DFT results

Mg2Ba5 (010) (Ibam, #72), outermost layer Ba, subsurface Ba and Mg and, on the other side, outermost layer Ba, subsurface Mg by r2SCAN -> γ_avg 0.39 J/m^2, half the trace of the mean surface stress tensor (tensile positive) 0.3 N/m